Task: estimate the r²SCAN result for an In atom (bonded to 6 O; 2.52 Å from the defect) at interstitial H (charge +1; as a hydroxyl; nearest metals In at 2.5 Å, In at 2.5 Å, In at 2.6 Å, In at 2.7 Å and In at 2.8 Å) in In2O3 in the amorphous state (remark: such values missed their lab check, which had only other elements; a learned potential made the glass).
Answer: ¹¹⁵In quadrupolar coupling constant C_Q 124 MHz and quadrupolar asymmetry parameter η_Q 0.65

Task: estimate the binary-encounter-Bethe (BEB) theory on Hartree-Fock orbitals with an ωB97M-V threshold result for gaseous MoCl2(CO)2 (name: dicarbonyldichloromolybdenum) (remark: not checked against measurements; Hartree-Fock's electronic state may differ from DFT's).
Answer: total ionization cross section at an incident electron energy of 70 eV 15.3 Å², total ionization cross section at an incident electron energy of 100 eV 15.2 Å², total ionization cross section at an incident electron energy of 200 eV 12.4 Å², total ionization cross section at an incident electron energy of 500 eV 7.44 Å² and total ionization cross section at an incident electron energy of 1000 eV 4.56 Å²

Q: What does rev-vdW-DF2 give for the band of the C-C stretch of CH bonded to two C and Ru (mixed with the skeletal bend at Ru bonded to five C and three Si; the lower in wavenumber of 2 such; one mode per cell) at the reacting site after the step Si-H* + RuCp2 → Si-Ru(C5H5)* + CpH on hydrogen-terminated silicon (100)-(2×1) with one hydrogen atom at each end of every dimer (1.2 nm² per periodic cell) (remark: not checked against measurements; the product may have lower forms)?
A: The infrared intensity I_⊥ (per cell, field perpendicular to the surface plane) is 2.7 km/mol.

Q: What does PBEsol + a Boltzmann size-effect model give for B2V3 (#127) (single-crystalline, specularity parameter p = 0, average over crystal orientations) (remark: not checked against measurements; its bulk resistivity comes from a calculation that missed its lab check)?
A: The 295 K resistivity of a square nanowire, 5 nm × 5 nm cross-section is 37.3 μΩ-cm, the 295 K resistivity of a square nanowire, 10 nm × 10 nm cross-section is 23.3 μΩ-cm, the 295 K resistivity of a square nanowire, 20 nm × 20 nm cross-section is 16.2 μΩ-cm and the 295 K resistivity of a square nanowire, 50 nm × 50 nm cross-section is 12.0 μΩ-cm.